Crystal	Space group	System	Theory	Remark	Surface energy per unit area [J m-2]
Pd-Cu compound Pd4Cu5	#71	(001) surface plane, d_slab = 10.6 Å	PET-MAD-S 1.6 (machine-learned potential)	-	1.69
Ir5RhAl6	Cmmm	(010) surface, 6.3 Å film	HSE06	doubtful: it includes the strain energy of another functional's geometry	2.26
Ti-Ni-Cu compound TiNi2Cu	#59	(100) surface plane, d_slab = 6.3 Å	HSE12s	doubtful: it includes the strain energy of another functional's geometry	1.93
cobalt nickel silicide CoNiSi2	#4	(100) surface plane, d_slab = 4.4 Å	PET-OMat-S (machine-learned potential)	-	1.27
MgCd3STe3	P3m1	(11-20) surface, 6.7 Å film	PET-MAD-S 1.6 (machine-learned potential)	-	0.28
Pb3CdSeTe3(010) surface	#38	d_slab = 8.8 Å	HSE06	-	0.23
Pb7S2Se2Te3	P-1	(100) surface, 8.9 Å film	AM05	doubtful: it includes the strain energy of another functional's geometry	0.38
Sc6TeO12	R-3	(11-20) surface, 9.2 Å film	r2SCAN+D3(BJ)-ATM	-	1.61
V4ZnGeC2(11-20) surface	#187	d_slab = 4.4 Å	r2SCAN	-	2.50
Cs5F4Cl(110) surface	#12	d_slab = 8.1 Å	HISS	doubtful: it includes the strain energy of another functional's geometry	0.20
Eu-Ga compound EuGa4	#139	(100) surface plane, d_slab = 4.3 Å	SevenNet-0 (machine-learned potential)	-	0.60
NiAgCu2	R3m	(11-20) surface, 3.9 Å film	r2SCAN	doubtful: it includes the strain energy of another functional's geometry	1.51
Ni-Au-Zn compound Ni2AuZn	#59	(100) surface plane, d_slab = 6.4 Å	LDA	doubtful: it includes the strain energy of another functional's geometry	2.21
Ta-Mo-Fe compound Ta3Mo2Fe	#123	(110) surface plane, d_slab = 4.5 Å	EAM (force field)	-	2.16
CoS2Cl2(001) surface	#12	d_slab = 13.9 Å	LDA+U	doubtful: it includes the strain energy of another functional's geometry	0.56
strontium lanthanum telluride Sr2LaTe3	#164	(10-10) surface plane, d_slab = 11.9 Å	vdW-DF	doubtful: it includes the strain energy of another functional's geometry	0.79
Sc-Rh-Cu compound ScRhCu2	#139	(100) surface plane, d_slab = 3.7 Å	HSE06	doubtful: it includes the strain energy of another functional's geometry	1.59
Fe4Pt	I4/m	(110) surface, 9.2 Å film	EAM (force field)	-	2.12
barium gold germanide BaAuGe	#187	(11-20) surface plane, d_slab = 11.1 Å	r2SCAN	-	0.74
Ta-Cr compound Ta7Cr6	#166	(10-11) surface plane, d_slab = 4.2 Å	HSEsol	doubtful: it includes the strain energy of another functional's geometry	3.51
manganese diantimonide(111) surface	#205	d_slab = 11.2 Å	CHGNet 0.3.0 (machine-learned potential)	-	0.38
Pb6Se5Te(010) surface	#12	d_slab = 13.1 Å	PBEsol	-	0.38
nickel silicide Ni3Si4	#12	(010) surface plane, d_slab = 3.6 Å	LDA	doubtful: it includes the strain energy of another functional's geometry	1.82
Mg-Ru-Pd-Sn compound Mg3RuPd2Sn3	#189	(10-10) surface plane, d_slab = 19.7 Å	vdW-DF2	doubtful: it includes the strain energy of another functional's geometry	0.60